Simulation summary

| Crystal | Symmetry | System | Method | Remark | ΔE_f [eV per atom] |
|---|---|---|---|---|---|
| BaCu2La2S6Sr | Amm2, orthorhombic | - | PBEsol | - | -1.75 |
| Ge2N4Zr | Cc, monoclinic | - | r2SCAN | doubtful: two programs disagree under PBEsol | -0.60 |
| Ca3Pd2Au | Cmmm | - | MS-B86bl | doubtful: it includes the strain energy of another functional's geometry | -0.63 |
| Ag4SSe3Te4Y4 | Pm, monoclinic | - | HSE06 | - | -1.30 |
| Hf5Si4 | P4_12_12, tetragonal | - | r2SCAN+SOC | doubtful: it includes the strain energy of another functional's geometry | -0.85 |
| fluorite-type PtSn2 | Fm-3m, cubic | - | r2SCAN | - | -0.44 |
| AlIn2Te3 | C2/m, monoclinic | - | r2SCAN+D3(BJ) | - | -0.44 |
| La2O5Sn | Pbam, orthorhombic | - | r2SCAN+rVV10 | - | -3.09 |
| CaCu2O2 | I4_1/amd, tetragonal | - | AM05 | doubtful: it includes the strain energy of another functional's geometry | -1.39 |
| MgAlFe2Ni4C2 | I4/mmm | - | rev-vdW-DF2 | doubtful: it includes the strain energy of another functional's geometry | -0.18 |
| CsKO8Cl2 | R-3m | - | WC | doubtful: it includes the strain energy of another functional's geometry | -0.69 |
| HfTiSSe3 | C2/m | sheet, 1 layer | rVV10 | - | -1.16 |
| Al2Cu2GaNiSc2Zr | Amm2, orthorhombic | - | PBEsol | - | -0.55 |
| Y4Ag4SeS3Te4 | Pm | - | PBEsol | - | -1.15 |
| Zr2NbAu | P4/mmm | - | r2SCAN | - | -0.31 |
| MoTa3W4 | P4/mmm, tetragonal | - | HSE06 | doubtful: it includes the strain energy of another functional's geometry | -0.10 |